According to DFT (PBEsol), MgPb2SSe2 [P-3m1] has a direction-averaged hole mass mh (harmonic mean) of 0.178 m_e.
At the PBEsol+U level, CuO10Sn4Zn [Amm2] (remark: doubtful) shows a direction-averaged hole mass mh (harmonic mean) of 1.245 m_e.